First-principles data

According to WC, the (11-20) surface of FeMnSSe (space group R3m) (7.0 Å film) (remark: doubtful) has a calculated band gap of 0.00 eV.
According to r²SCAN, V_Y⁰ in YScO3 (yttrium orthoscandate) (space group P-1, no. 2) (30-atom cell) has a mean outward shift of the defect site's first shell of neighbours of 0.276 Å and a largest shift of a host atom of 1.155 Å.
According to GGA-PBEsol, a sheet of CdAsO3 has a mean in-plane Young's modulus of the sheet of 60.52 N/m.
At the Stillinger-Weber (force field) level, Cd5ZnSe3Te3 (space group Cm, no. 8) shows a shear modulus (Hill average) of 25.27 GPa, a Young's modulus (Hill average) of 65.05 GPa, a Poisson's ratio (Hill average) of 0.287, a longitudinal speed of sound in a polycrystal of 3.821 km/s, a transverse speed of sound in a polycrystal of 2.088 km/s and an elastic Debye temperature of 223.7 K.
According to LDA, V_Te⁰ (next to 6 Bi) in Pb2Bi2Te5 (space group P-3m1, no. 164) (36-atom cell, from the pure elements) (remark: doubtful: it includes the strain energy of another functional's geometry) has a formation energy of 2.07 eV.
At the GGA-PBEsol level, ZnCd5W2N8 (space group P1, no. 1) shows a volume of 14.6 Å³/atom.
At the GGA-PBE level, NiCoPd (space group P3m1) shows a calculated band gap of 0.00 eV.
At the MACE-MPA-0+D3(BJ) (machine-learned potential) level, a sheet of Ga2TeSe (space group R3m) (3 layers) shows a cleavage energy of 0.37 J/m2.